Simulation summary

With CHGNet 0.3.0 (machine-learned potential), we obtain for MnFeNi2 [I-4m2] (+2.4% biaxial strain in the (001) plane) (remark: not the ground state; doubtful: it relaxed to a cell whose proportions differ from the given one's by over 8%) an energy relative to the unstrained cell of 2.633 meV/atom and a mean in-plane stress, positive in tension of 1.415 GPa.
With PET-OMat-S (machine-learned potential), we obtain for L10 NiFe [P4/mmm] (under biaxial strain of -1.5% in the (001) plane) an energy relative to the unstrained cell of 3.651 meV/atom and a mean in-plane stress, positive in tension of -3.652 GPa.
With PBEsol, we obtain for tetragonal Sn2GeC [P-4m2] (under biaxial strain of +2% in the (001) plane) an energy relative to the unstrained cell of 5.460 meV/atom and a mean in-plane stress, positive in tension of 2.185 GPa.
With PBEsol, we obtain for monoclinic MgGeO3 (magnesium metagermanate) [Cm] (uniaxial [100] strain of +1%) an energy relative to the unstrained cell of 0.269 meV/atom and a uniaxial stress, positive in tension of 1.007 GPa.
With PBEsol, we obtain for LiGaS2 [P-3m1] (+3% biaxial strain in the (0001) plane) an energy relative to the unstrained cell of 15.58 meV/atom and a mean in-plane stress, positive in tension of 4.998 GPa.
Calculations on orthorhombic Lu2RhCoC2 [Pmmm] (under biaxial strain of +1.5% in the (100) plane) with PET-OMat-S (machine-learned potential) yield an energy relative to the unstrained cell of 7.441 meV/atom and a mean in-plane stress, positive in tension of 5.131 GPa.
Calculations on trigonal Ga2AlN3 [P3m1] (under biaxial strain of +1.5% in the (0001) plane) with PBEsol yield an energy relative to the unstrained cell of 6.747 meV/atom and a mean in-plane stress, positive in tension of 6.504 GPa.
With SevenNet-l3i5 (machine-learned potential), we obtain for hexagonal Ni6As2P [P-6] (+2.25% (0001) biaxial strain, out-of-plane dimension fixed) an energy relative to the unstrained cell of 13.15 meV/atom and a mean in-plane stress, positive in tension of 7.173 GPa.